DFT results

a-InGaZnO4 (cooling rate 3 K/ps), Zn atom (bonded to 4 O at 1.92 to 2.04 Å), pristine, quenched model 3 / r2SCAN with semicore states (remark: such values missed their lab check; a learned potential made the glass) / ⁶⁷Zn quadrupole coupling constant (C_Q) -24.8 MHz